First-principles data

tetragonal YFe2P2 in I4/mmm; r2SCAN meta-GGA; ΔHf -0.89 eV atom⁻¹
MnPtRhO6 in P-31c; r2SCAN meta-GGA; ΔHf -1.03 eV atom⁻¹
rhombohedral TiCoGa in R3m; r2SCAN meta-GGA; ΔHf -0.42 eV atom⁻¹
tetragonal Pt9ZnIn2 in P4/mmm; r2SCAN meta-GGA; ΔHf -0.41 eV atom⁻¹